Computed values

TM gives a P substitutional on N (next to 1 S and 1 V) in VS2N3Cl2 (#2) (16.7% P substitution) a net spin moment of the cell of 2 μB.
PBEsol gives Cl substituting for S in Na3VO3S (R3c) (1 in 4) a net spin moment of the cell of 1 μB and a largest spin moment on one atom of 0.601 μB.
PBEsol predicts that a Ti substitutional on Sb in KB2SbO6 (#148) (1-in-4 replacement) has a net spin moment of the cell of 0.999 μB and a largest spin moment on one atom of 0.079 μB.
r2SCAN+D3(BJ)-ATM gives a Bi substitutional on Te (10-fold site) in La2STe2 (#36) (1-in-12 replacement) a net spin moment of the cell of 1 μB and a largest spin moment on one atom of 0.427 μB.
r2SCAN+D3(BJ)-ATM gives an Y substitutional on Sr (site 1 of 2) in Sr3Zr2RuO9 (#123) (1-in-6 replacement) (remark: doubtful) a net spin moment of the cell of 3.08 μB.
BEEF-vdW predicts that a neutral Sc-on-Mo antisite in MgSc2MoO6 (R3) (40-atom cell) has a net spin moment of the cell of 5.001 μB and a largest spin moment on one atom of 1.310 μB.
r2SCAN predicts that a neutral O vacancy (site 7 of 9) in K3TaNb2O9 (Pm) (30-atom cell) (remark: doubtful: the moment doesn't fit the electron count, so bands are partly filled on this k-mesh) has a net spin moment of the cell of 1.403 μB and a largest spin moment on one atom of 0.235 μB.
HSE06 predicts that the neutral P vacancy (next to 4 In) in In5AlP2As4 (#156) (48-atom host supercell) (remark: doubtful) has a net spin moment of the cell of 0.500 μB and a largest spin moment on one atom of 0.056 μB.
HSE06 predicts that an Y substitutional on U in U3As4 (#220) (1-in-12 replacement) has a net spin moment of the cell of 21 μB.
MS-PBEl predicts that a Se substitutional on Ni in BaNiO3 (#186) (1-in-6 replacement) has a net spin moment of the cell of 2 μB and a largest spin moment on one atom of 1.550 μB.
r2SCAN+D4 predicts that a neutral Ga-on-Sb antisite in Ga3AlP3Sb (Pmm2) (32-atom cell) (remark: doubtful: the moment doesn't fit the electron count, so bands are partly filled on this k-mesh) has a net spin moment of the cell of 0.667 μB and a largest spin moment on one atom of 0.081 μB.
HSE06 gives a Fe substitutional on Mo in a sheet of ZnMoF6 (1-in-4 replacement) a net spin moment of the cell of 10 μB and a largest spin moment on one atom of 4.279 μB.
r2SCAN+D3(BJ)-ATM gives Hf substituting for La in Sr2La2O5 (Cmce) (1 in 8) a net spin moment of the cell of 1 μB and a largest spin moment on one atom of 0.133 μB.
TM predicts that a Ga substitutional on C in Sr2CN2ClBr (#8) (25% Ga substitution) has a net spin moment of the cell of 1 μB and a largest spin moment on one atom of 0.460 μB.
PBEsol gives a Mo substitutional on Mn in WMn4Al (#216) (1-in-16 replacement) (remark: doubtful) a net spin moment of the cell of 5.825 μB.
r2SCAN gives a Ti substitutional on vanadium in tetragonal LaVO4 (#141) (1-in-6 replacement) a net spin moment of the cell of 1 μB and a largest spin moment on one atom of 0.158 μB.
optB88-vdW gives the neutral Bi vacancy in LaBiO3 (#148) (30-atom host supercell) a net spin moment of the cell of 1 μB and a largest spin moment on one atom of 0.178 μB.
r2SCAN+rVV10 gives the neutral Ru vacancy in Sr2RuFeO6 (#12) (40-atom host supercell) a net spin moment of the cell of 23.96 μB and a largest spin moment on one atom of 3.059 μB.
LDA predicts that a Sb substitutional on Zn (site 2 of 2) in tarbuttite (HZn2PO5) (12.5% Sb substitution) has a net spin moment of the cell of 1 μB and a largest spin moment on one atom of 0.827 μB.
M06-SX gives a neutral O vacancy (site 5 of 8) in CaLa3Fe4O12 (Pm) (40-atom cell) a net spin moment of the cell of 38 μB and a largest spin moment on one atom of 4.305 μB.
PBEsol gives a neutral Cu vacancy (site 1 of 2) in K2Cu3Se4O12 (P-1) (42-atom cell) a net spin moment of the cell of 3 μB and a largest spin moment on one atom of 0.578 μB.
r2SCAN predicts that a Rh substitutional on Zn in spinel ZnGa2O4 (1-in-4 replacement) has a net spin moment of the cell of 3 μB and a largest spin moment on one atom of 2.011 μB.
r2SCAN+D3(BJ) predicts that an In substitutional on Zn (site 5 of 5) in Mg2Zn5S6Se (#160) (1-in-15 replacement) (remark: doubtful: the moment doesn't fit the electron count, so bands are partly filled on this k-mesh) has a net spin moment of the cell of 0.875 μB and a largest spin moment on one atom of 0.231 μB.
PBEsol predicts that a Fe substitutional on Ti (6-fold site) in Ti4AlN3 (#194) (12.5% Fe substitution) (remark: doubtful: the moment doesn't fit the electron count, so bands are partly filled on this k-mesh) has a net spin moment of the cell of 3.598 μB and a largest spin moment on one atom of 3.125 μB.
PBEsol gives a Sn substitutional on Al in CaAl2B2O7 (#155) (1-in-8 replacement) a net spin moment of the cell of 1 μB and a largest spin moment on one atom of 0.209 μB.
WC gives a Se substitutional on Cl (6-fold site) in RbCl2 (#139) (1-in-20 replacement) a net spin moment of the cell of 1 μB and a largest spin moment on one atom of 0.294 μB.
r2SCAN predicts that a Lu substitutional on Nb in wolframite-type InNbO4 (12.5% Lu substitution) has a net spin moment of the cell of 2 μB and a largest spin moment on one atom of 0.672 μB.
mBEEF gives the neutral As vacancy (8-fold site) in Ca2CdAs2 (#36) (30-atom host supercell) a net spin moment of the cell of 1 μB and a largest spin moment on one atom of 0.081 μB.
r2SCAN gives a Sn substitutional on As in KAs4O6Br (#191) (1-in-12 replacement) a net spin moment of the cell of 1 μB and a largest spin moment on one atom of 0.148 μB.
PBEsol predicts that Rh substituting for Sr (10-fold site) in Sr3V2O8 (R-3m) (1 in 6) has a net spin moment of the cell of 3 μB.
PBEsol predicts that Sn substituting for Bi in SrBiNO5 (P1) (1 in 4) (remark: doubtful: it relaxed to a cell whose proportions differ from the given one's by over 8%) has a net spin moment of the cell of 1 μB and a largest spin moment on one atom of 0.132 μB.
r2SCAN gives a Ta substitutional on Sn in ordered HfSn0.5Ge0.5O4 (#6) (1-in-4 replacement) a net spin moment of the cell of 0.926 μB and a largest spin moment on one atom of 0.362 μB.